Computed values

compound & system & method & nearest surface Co distance from adsorbate H [angstrom] \\
\hline
atomic H adsorbed on Co/Si-terminated CoSi(100) precovered with 0.6 iPr-dad per nm² & 1.56 nm² cell, iPr-dad: 1,4-diisopropyl-1,4-diazabutadiene & rev-vdW-DF2 & 1.50 \\